With r2SCAN, we obtain for the Ag-Au compound Ag5Au7 (C2/m) an average Bader charge of Ag of 0.23 e and an average Bader charge of Au of -0.16 e.

Calculations on zinc-blende CoO with HSE06 yield a maximum magnitude of the atomic-sphere moment μ(Co) of 2.46 Bohr magnetons. In the lab, CoO (NaCl type, Fm-3m) shows an ordered moment of 3.8 μB (for Co, extrapolated to 0 K).

With r2SCAN, we obtain for the Mn-Ni-Zn compound MnNi3Zn2 (P4/mmm) an enthalpy of formation of -0.25 eV atom⁻¹.

With r2SCAN, we obtain for the Ca-Y-In compound Ca2Y2In3 (R-3m) an enthalpy of formation of -0.48 eV atom⁻¹.